DFT results

Task: estimate the r²SCAN result for TiZn2Ga (P4/mmm).
Answer: electric field gradient Vzz at Ti 0.26 ×10²¹ V/m², electric field gradient asymmetry η at the titanium nucleus 0.00, modulus of the titanium nuclear quadrupole coupling e²Qq/h 1.57 MHz, highest zero-field quadrupole resonance frequency of the Ti nuclei 0.336 MHz, electric field gradient Vzz at Zn 4.47 ×10²¹ V/m² and electric field gradient asymmetry η at the zinc nucleus 0.22

Task: estimate the r²SCAN result for MnNi5Zn4 (P4/mmm).
Answer: electric field gradient Vzz at Mn 1.28 ×10²¹ V/m², electric field gradient asymmetry η at the manganese nucleus 0.00, modulus of the manganese nuclear quadrupole coupling e²Qq/h 10.2 MHz and highest zero-field quadrupole resonance frequency of the Mn nuclei 3.06 MHz

Q: What does r²SCAN give for Y2MgInC (P4/mmm)?
A: The electric field gradient Vzz at Y is -20.5 ×10²¹ V/m², the electric field gradient asymmetry η at the yttrium nucleus is 0.06, the electric field gradient Vzz at Mg is -4.01 ×10²¹ V/m², the electric field gradient asymmetry η at the magnesium nucleus is 0.00, the modulus of the magnesium nuclear quadrupole coupling e²Qq/h is 19.3 MHz and the highest zero-field quadrupole resonance frequency of the Mg nuclei is 5.79 MHz.

Q: What does r²SCAN give for Mg3Pd2Ga7 (R-3m)?
A: The electric field gradient Vzz at Pd is 1.33 ×10²¹ V/m², the electric field gradient asymmetry η at the palladium nucleus is 0.00, the modulus of the palladium nuclear quadrupole coupling e²Qq/h is 21.3 MHz and the highest zero-field quadrupole resonance frequency of the Pd nuclei is 6.38 MHz.

Q: What does r²SCAN+rVV10 give for Cs3Sb2Br9 (P-3m1)?
A: The electric field gradient Vzz at Sb is -3.96 ×10²¹ V/m², the electric field gradient asymmetry η at the antimony nucleus is 0.00, the modulus of the antimony nuclear quadrupole coupling e²Qq/h is 52.1 MHz and the highest zero-field quadrupole resonance frequency of the Sb nuclei is 15.6 MHz.

Q: What does r²SCAN give for KNa2O(OH) (I4mm)?
A: The electric field gradient Vzz at K is 2.97 ×10²¹ V/m², the electric field gradient asymmetry η at the potassium nucleus is 0.00, the modulus of the potassium nuclear quadrupole coupling e²Qq/h is 4.33 MHz, the highest zero-field quadrupole resonance frequency of the K nuclei is 2.16 MHz, the electric field gradient Vzz at Na is -1.26 ×10²¹ V/m² and the electric field gradient asymmetry η at the sodium nucleus is 0.81.

Task: estimate the r²SCAN result for MgCu4 (I4/m).
Answer: electric field gradient Vzz at Mg -0.20 ×10²¹ V/m², electric field gradient asymmetry η at the magnesium nucleus 0.00, modulus of the magnesium nuclear quadrupole coupling e²Qq/h 0.961 MHz, highest zero-field quadrupole resonance frequency of the Mg nuclei 0.288 MHz, electric field gradient Vzz at Cu 1.26 ×10²¹ V/m² and electric field gradient asymmetry η at the copper nucleus 0.98

Q: What does r²SCAN give for CaScCu2 (P4/mmm)?
A: The electric field gradient Vzz at Ca is -2.46 ×10²¹ V/m², the electric field gradient asymmetry η at the calcium nucleus is 0.00, the modulus of the calcium nuclear quadrupole coupling e²Qq/h is 2.43 MHz, the highest zero-field quadrupole resonance frequency of the Ca nuclei is 0.520 MHz, the electric field gradient Vzz at Sc is 2.13 ×10²¹ V/m² and the electric field gradient asymmetry η at the scandium nucleus is 0.00.

Q: What does r²SCAN give for Na3Ag3W2O6F6 (R-3)?
A: The electric field gradient Vzz at F is 7.18 ×10²¹ V/m² and the electric field gradient asymmetry η at the fluorine nucleus is 0.09.

Q: What does r²SCAN give for Gd2Tl (P6_3/mmc)?
A: The electric field gradient Vzz at Tl is 7.38 ×10²¹ V/m² and the electric field gradient asymmetry η at the thallium nucleus is 0.05.

Task: estimate the r²SCAN result for NaBaCrH6 (F-43m).
Answer: electric field gradient Vzz at H 0.60 ×10²¹ V/m², electric field gradient asymmetry η at the hydrogen nucleus 0.36, modulus of the hydrogen nuclear quadrupole coupling e²Qq/h 0.041 MHz and highest zero-field quadrupole resonance frequency of the H nuclei 0.035 MHz

Q: What does r²SCAN give for Ag3Zn2 (C2/m)?
A: The electric field gradient Vzz at Zn is -0.85 ×10²¹ V/m², the electric field gradient asymmetry η at the zinc nucleus is 0.92, the modulus of the zinc nuclear quadrupole coupling e²Qq/h is 2.52 MHz and the highest zero-field quadrupole resonance frequency of the Zn nuclei is 0.674 MHz.

Task: estimate the r²SCAN result for indium titanate (In2TiO5) (Pnma).
Answer: electric field gradient Vzz at Ti -6.40 ×10²¹ V/m², electric field gradient asymmetry η at the titanium nucleus 0.25, modulus of the titanium nuclear quadrupole coupling e²Qq/h 38.2 MHz and highest zero-field quadrupole resonance frequency of the Ti nuclei 8.14 MHz

Q: What does r²SCAN give for CaPtAuAl5 (Imm2)?
A: The electric field gradient Vzz at Ca is 3.68 ×10²¹ V/m², the electric field gradient asymmetry η at the calcium nucleus is 0.18, the modulus of the calcium nuclear quadrupole coupling e²Qq/h is 3.63 MHz and the highest zero-field quadrupole resonance frequency of the Ca nuclei is 0.776 MHz.

Task: estimate the r²SCAN+U result for NiAu2F8 (P2_1/c).
Answer: electric field gradient Vzz at Ni -2.67 ×10²¹ V/m², electric field gradient asymmetry η at the nickel nucleus 0.19, modulus of the nickel nuclear quadrupole coupling e²Qq/h 10.5 MHz and highest zero-field quadrupole resonance frequency of the Ni nuclei 5.26 MHz

Q: What does r²SCAN give for CaYB12 (Fm-3m)?
A: The electric field gradient Vzz at Ca is 0.00 ×10²¹ V/m², the electric field gradient Vzz at Y is 0.00 ×10²¹ V/m², the electric field gradient Vzz at B is -1.22 ×10²¹ V/m², the electric field gradient asymmetry η at the boron nucleus is 0.09, the modulus of the boron nuclear quadrupole coupling e²Qq/h is 1.20 MHz and the highest zero-field quadrupole resonance frequency of the B nuclei is 0.600 MHz.